r²SCAN+rVV10 gives an individual Ti adatom on Mo(110) at +1.5% (tensile) in-plane biaxial strain a shortest distance to an Mo atom at the transition state of the lowest-barrier hop of 2.46 angstrom, a perpendicular height at the transition state for the most favourable hop, referenced to the clean surface's highest atom of 1.95 angstrom, a Bader partial charge at the lowest-barrier hop's transition state of 0.75 e and an absolute Hirshfeld spin moment of the adatom at the saddle point of the easiest hop of 1.17 μ_B.